{"formula": "RuN2", "sg": "Pnnm", "case": "B substituting for N, 1 in 16", "xc": "MACE-MPA-0 (machine-learned potential)", "substitution energy E_sub [eV]": -0.48}
{"formula": "TiSnS4", "sg": "I-4", "case": "Ga_{Ti} defect, 1 of 5 replaced", "xc": "GGA-PBEsol", "substitution energy E_sub [eV]": 2.61}
{"formula": "Sc3NiAu2", "sg": "P4/mmm", "case": "Cd substituting for Au, 1 in 8", "xc": "BEEF-vdW", "remark": "doubtful: it includes the strain energy of another functional's geometry", "substitution energy E_sub [eV]": 1.09}
{"formula": "Pd7SnSb2", "sg": "Fmmm", "case": "Ge_{Sb} defect, 1 of 6 replaced", "xc": "r²SCAN", "substitution energy E_sub [eV]": -0.08}
{"formula": "Fe3B4", "sg": "Immm", "case": "S_{B} defect (9-fold site), 1 of 20 replaced", "xc": "GGA-PBEsol", "substitution energy E_sub [eV]": 2.55}
{"formula": "SbAsS3", "sg": "Pnma", "case": "Br substituting for S (2-fold site), 1 in 24", "xc": "r2SCAN+D3(BJ)", "remark": "doubtful", "substitution energy E_sub [eV]": 0.13}
{"formula": "SnAs", "case": "Al substituting for As in a sheet, 1 in 18", "xc": "r2SCAN+SOC", "substitution energy E_sub [eV]": 1.54}
{"formula": "D022 TiAl3", "case": "Bi substituting for Al (site 2 of 2), 1 in 27", "xc": "PET-MAD-S 1.6 (machine-learned potential)", "substitution energy E_sub [eV]": 1.60}
{"formula": "Ge13Si", "sg": "R3", "case": "Sn_{Ge} defect (site 5 of 5), 1 of 52 replaced", "xc": "GGA-PBEsol", "substitution energy E_sub [eV]": 0.26}
{"formula": "Al3NP2", "sg": "Imm2", "case": "Pb substituting for Al (next to 2 N), 1 in 27", "xc": "r²SCAN", "substitution energy E_sub [eV]": 2.67}
{"formula": "Y4CuSeS2", "sg": "P2/m", "case": "Te_{Se} defect, 1 of 4 replaced", "xc": "r2SCAN+SOC", "remark": "doubtful: it includes the strain energy of another functional's geometry", "substitution energy E_sub [eV]": 1.40}
{"formula": "B-Ta2O5", "sg": "C2/c", "case": "Se substituting for Ta, 1 in 12", "xc": "r2SCAN+D3(BJ)", "substitution energy E_sub [eV]": 10.04}
{"formula": "CaLa2Si2", "sg": "P4/mbm", "case": "Ge_{Si} defect, 1 of 12 replaced", "xc": "GGA-PBEsol", "substitution energy E_sub [eV]": -0.29}
{"formula": "ScHf2NbO8", "sg": "C2", "case": "F substituting for O (4-fold site), 1 in 16", "xc": "HSE", "substitution energy E_sub [eV]": 0.11}
{"formula": "TaW3Se6Te2", "sg": "P3m1", "case": "As substituting for Te (next to 3 Ta), 1 in 6", "xc": "r²SCAN", "remark": "doubtful: it includes the strain energy of another functional's geometry", "substitution energy E_sub [eV]": 0.52}
{"formula": "Ti2NbMo3N6", "sg": "R3", "case": "As_{N} defect (site 1 of 2), 1 of 24 replaced", "xc": "PET-OMat-S (machine-learned potential)", "substitution energy E_sub [eV]": 4.24}
{"formula": "Ba3Hf2O7", "sg": "I4/mmm", "case": "Y_{Ba} defect (9-fold site), 1 of 6 replaced", "xc": "GGA-PBEsol", "remark": "doubtful", "substitution energy E_sub [eV]": 0.96}
{"formula": "NiSiP2", "sg": "P3m1", "case": "Ga_{Si} defect, 1 of 9 replaced", "xc": "HSE", "remark": "doubtful: this method may have relaxed the cell to another structure than the given one", "substitution energy E_sub [eV]": 0.03}
{"formula": "lithium niobite (LiNbO2)", "case": "Cd_{Nb} defect, 1 of 8 replaced", "xc": "GGA-PBEsol", "substitution energy E_sub [eV]": 6.03}
{"formula": "K5AuBi2", "sg": "R-3m", "case": "Cs_{K} defect (next to 6 Bi and 8 K), 1 of 20 replaced", "xc": "PBEsol+D3(BJ)", "remark": "doubtful: it includes the strain energy of another functional's geometry", "substitution energy E_sub [eV]": -0.15}
{"formula": "La2PtAl", "sg": "R3m", "case": "Sn_{Al} defect, 1 of 8 replaced", "xc": "HSE", "substitution energy E_sub [eV]": -0.37}
{"formula": "Nb2Tl5S4Cl9", "sg": "Immm", "case": "Pb substituting for Tl (6-fold site), 1 in 10", "xc": "GGA-PBEsol", "substitution energy E_sub [eV]": 0.88}
{"formula": "AgCu2", "sg": "P-3m1", "case": "Cd_{Ag} defect, 1 of 9 replaced", "xc": "SG4", "remark": "doubtful: it includes the strain energy of another functional's geometry", "substitution energy E_sub [eV]": -0.03}
{"formula": "4H(a)-TaSe2", "case": "Ga_{Ta} defect (site 3 of 3), 1 of 12 replaced", "xc": "r²SCAN", "remark": "doubtful: it includes the strain energy of another functional's geometry", "substitution energy E_sub [eV]": 2.66}